Calculated properties

DFT-r2SCAN run on LuHf2Pt3Sn2Bi [Imm2], (010) surface (remark: may be polar) finished: γ_surf = 1.46 J m-2
DFT-r2SCAN run on CeIn2Ni [#63] finished: net magnetic moment μ = 0.31 Bohr magnetons per atom
DFT-r2SCAN run on BeMgP4Sn2 [#82], hydrogen interstitial defect (H(i)) finished: relaxation volume of one H interstitial = 13.9 Å3, net cell magnetic moment change ΔM for one added H atom = 0.00 μ_B
DFT-r2SCAN run on AgO3Sr2 (110) [#71] finished: γ_surf = 0.66 J m-2
r²SCAN+rVV10 run on Cu2Hf2I3Pd12 [#115] finished: net magnetic moment μ = 0.00 Bohr magnetons per atom
DFT-r2SCAN run on Ca2La2NiO8 [#12], spin-paired calculation finished: crystallographic density D_x = 5.66 g/cc, atomization energy per atom = 5.67 eV/atom
DFT-r2SCAN run on Hf2TaW3 (01-15) [#166] finished: work function = 4.01 eV
HISS run on Na2Si2O3Se2 [P321] finished: HISS-predicted energy gap = 4.83 eV, offset of the lowest direct gap above the band gap calculated with HISS = 0.01 eV
DFT-r2SCAN run on BaS2Zn [#62] finished: bulk modulus B_0 = 53 GPa
DFT-r2SCAN run on MoRhSi2 [#4] finished: crystallographic density D_x = 7.71 g/cc, energy above the lowest-energy combination of other phases = 113 meV per atom, atomization energy per atom = 5.63 eV/atom, density of states at the Fermi level = 0.66 per eV per atom
DFT-r2SCAN run on HfNi2Zr2 [#12], nitrogen interstitial defect (N(i)) finished: binding energy of an extra nitrogen atom to the host lattice = 4.37 eV, relaxation volume of one N interstitial = -0.3 Å3
r²SCAN+rVV10 run on Cs2MgS2 [Ibam] finished: average volume per atom = 32.8 A^3/atom
DFT-r2SCAN run on TbScFe2Si4 [P21/m], (100) surface, no spin finished: work function = 3.43 eV
DFT-r2SCAN run on O4VZn2 [#74] finished: heat of formation = -2.04 eV/atom
DFT-r2SCAN run on AsHf16Li32N31 (0001) [#156] finished: γ_surf = 0.41 J m-2
DFT-r2SCAN run on O6Ti8Yb (11-3) [#10] finished: γ_surf = 1.32 J m-2